YBiO₃(10-11) in R-3, No. 148 (9.8 Å film) was studied in HSE, where its ionization potential (IP) equals 6.28 eV. Within HSE, Rb₂AgCl₇(010) in C2/m, No. 12 (10.3 Å film) is found to have an ionization potential (IP) of 7.68 eV. A sheet of Bi2SbGaTe6 in Pm (1 layer) was studied in HSEsol (remark: doubtful: this k-mesh is coarse for a metal), where its ionization potential (IP) equals 5.37 eV. Within optB88-vdW, an ultrathin sheet of TaWReS₆ in Cm, No. 8 (2 layers) (remark: doubtful) is found to have an ionization potential (IP) of 5.45 eV. CsBi₂F₇(100) in Cmmm, No. 65 (14.5 Å film) was studied in r²SCAN, where its ionization potential (IP) equals 6.88 eV. Sr₂CuO₂Br(11-20) in R-3m, No. 166 (4.0 Å film) was studied in r²SCAN, where its ionization potential (IP) equals 3.32 eV. Within LDA, Mg₂Cd₃SeTe₄(11-20) in R3m, No. 160 (4.5 Å film) is found to have an ionization potential (IP) of 5.87 eV. Within HSE, Cs₂SnCl₂At₂(100) in I4/mmm, No. 139 (5.6 Å film) is found to have an ionization potential (IP) of 5.46 eV. GaAlSb₂(110) in Pca2₁, No. 29 (10.6 Å film) was studied in GGA-PBEsol, where its ionization potential (IP) equals 4.33 eV. An ultrathin sheet of Ge₂SeTe in Pmc2₁, No. 26 (3 layers) was studied in LDA (remark: doubtful: the cells may differ in a second way, such as a distortion that only some of them made, so their differences needn't come from the stated change), where its ionization potential (IP) equals 4.59 eV. The (010) surface of HgZn2SSe2 in Imm2 (8.1 Å film) was studied in MS1, where its ionization potential (IP) equals 5.43 eV. SnSi₃C₂Ge₂(11-20) in P3m1, No. 156 (7.2 Å film) was studied in GGA-PBEsol, where its ionization potential (IP) equals 4.77 eV.